First-principles data

formula, symmetry, case, observed, method, remark, result
Cd4MnTeSe4, "I-4, tetragonal", -, -, r²SCAN+rVV10, the magnetic order is undecided, max. atomic moment 4.31 μ_B; saturation magnetisation μ_0M_s 0.20 T; min(E_non-FM) − E_FM -4 meV per magnetic atom
iron(III) oxide (Fe2O3), "P-6m2, hexagonal", -, "Fe2O3 (trigonal, R-3c): density 5240 kg/m³ (293 K)", r²SCAN+U, -, crystal density 3.23 g/cm3
gallium antimonate (GaSbO4), "I4_1md, tetragonal", no spin, -, r²SCAN, -, ΔH_f -1.8 eV atom⁻¹
AlB2-type ThNi2, -, -, -, r²SCAN, -, crystal density 10.68 g/cm3; ΔE vs. competing phases 36 meV atom⁻¹; E_coh 5.45 eV atom⁻¹; density of states at the Fermi energy 1.08 per eV per atom
Nb2FeCo, "P2, monoclinic", -, -, r²SCAN, the magnetic order is undecided, max. atomic moment 3.08 μ_B; saturation magnetisation μ_0M_s 0.92 T; absolute value of the spin polarization at E_F 2 %; min(E_non-FM) − E_FM 0.0 meV per magnetic atom
GdBrCl, "Pm, monoclinic", (101)-oriented surface, -, r²SCAN+rVV10, may be polar, γ_surf 0.5 J m-2
Gd2IrO5, "P4/ncc, tetragonal", -, -, r²SCAN+rVV10, -, average volume per atom 13 Å³ per atom
Zn2TiWN4, P63/mmc, -, -, r²SCAN, -, magnetic moment 0.0 μ_B/atom
RbLiS, "P4/nmm, tetragonal", -, -, r²SCAN, -, crystal density 2.92 g/cm3; ΔE vs. competing phases -28 meV atom⁻¹; E_coh 3.14 eV atom⁻¹
zinc-blende palladium hydride, -, -, -, r²SCAN+rVV10, -, relative energy of the rock-salt structure 38 meV atom⁻¹
Mo2MnB2, "P4/mbm, tetragonal", (310)-oriented surface, -, r²SCAN+rVV10, -, γ_surf 3.5 J m-2
PdF4, C2, -, -, r²SCAN+rVV10, -, magnetic moment 0.0 μ_B/atom
Li9Ca2AlNF13, "I4mm, tetragonal", -, -, r²SCAN, -, ΔE vs. competing phases 37 meV atom⁻¹
Sr2NiO4, "I4/mmm, tetragonal", -, -, r²SCAN, -, shear modulus 48 GPa; elastic modulus 129 GPa
YBiSnO6, "P2/c, monoclinic", -, -, r²SCAN+rVV10, -, magnetic moment 0.0 μ_B/atom
Ag2HgGeTe4, "I-42m, tetragonal", -, -, r²SCAN+rVV10, -, average volume per atom 32 Å³ per atom